Calculated properties

1. gallium(III) nitride, substitutional In impurity at the Ga site neighboring a Ga-site vacancy (In_Ga–V_Ga), charge -2, spin 1/2, about Cs symmetry, nucleus: Ga with 4 N at 1.90 to 1.97 Å, 1.9 Å from the atom with the most spin, mean of 2 alike: r2SCAN on HSE06 geometries (remark: the isotropic part lacks core polarization; in a test radical the isotropic part was over 25% off the all-electron value) isotropic ⁶⁹Ga hyperfine coupling a -91.5 MHz, axial ⁶⁹Ga hyperfine coupling b (A∥ = a + 2b) 0.82 MHz
2. β-gallium(III) oxide (space group C2/m), substitutional Al impurity at the Ga site neighboring a substitutional Mg impurity at the Ga site (Al_Ga–Mg_Ga), charge +1, spin 1, on the Ga site with 6 O at a mean 2.00 Å and the Ga site with 6 O at a mean 2.00 Å, about C1 symmetry, nucleus: Ga with 6 O at 1.93 to 2.11 Å, 2.11 Å from the atom with the most spin: DFT-HSE06 (remark: the isotropic part lacks core polarization) isotropic ⁶⁹Ga hyperfine coupling a -19.4 MHz, axial ⁶⁹Ga hyperfine coupling b (A∥ = a + 2b) 0.21 MHz